Computed values

compound	symmetry	system	theory	remark	highest zone-center phonon frequency [cm⁻¹]
AlRbS4Zn2	No. 121	-	DFT (PBEsol)	without LO-TO splitting	455
BaBi2O4	C2/m	at 6 GPa	HSE06+D3(BJ)	without LO-TO splitting	697
ClNa2O6Sc	No. 148	-	DFT (r2SCAN)	doubtful: two programs disagree under PBEsol; without LO-TO splitting	783
AuGe2Li	No. 187	-	DFT (r2SCAN)	without LO-TO splitting	429
barium gallate (BaGa2O4)	No. 4	using the SrGa2O4 cell parameters	DFT (r2SCAN)	without LO-TO splitting	839
Al4PtRh3	No. 47	-	DFT (r2SCAN)	without LO-TO splitting	337
AgAsF6Rb2	No. 225	using the Rb2NaAsF6 cell parameters	DFT (PBEsol)	without LO-TO splitting	496
ordered Mg0.5Hg0.5O	No. 166	under 8 GPa	DFT (PBEsol)	without LO-TO splitting	709